Simulation summary

We ran r²SCAN+rVV10 on FePt2Ni (P4/mmm) (+0.5% biaxial strain in the (001) plane) and found that its total magnetic moment per atom is 1.3 Bohr magnetons per atom.

We ran AFQMC on BiPTe2I2 (Pm) and found that its E_coh is 2.423 eV atom⁻¹.